HSE12s predicts that the (10-10) surface of ScPd2Ga (P63/mmc) (11.1 Å film) has a density of electronic states g(E) within roughly 0.2 eV on either side of the Fermi level of 0.545 states/eV per atom.
DFT (LDA) predicts that the (110) surface of TaCoAl2 (P4/mmm) (12.0 Å film) has a density of electronic states g(E) within roughly 0.2 eV on either side of the Fermi level of 0.578 states/eV per atom, a spin polarisation in the vicinity of the Fermi level of -7.19 % and a maximum spin magnetic moment on a single atom of 0.425 Bohr magnetons.
DFT (r2SCAN) gives PdNiGe(10-10) surface (P-62m, no. 189) (thickness t = 10.8 Å) a density of electronic states g(E) within roughly 0.2 eV on either side of the Fermi level of 0.416 states/eV per atom.
DFT (r2SCAN) predicts that CaInF6(001) surface (Fm-3m, no. 225) (thickness t = 8.6 Å) has a density of electronic states g(E) within roughly 0.2 eV on either side of the Fermi level of 2.329 states/eV per atom.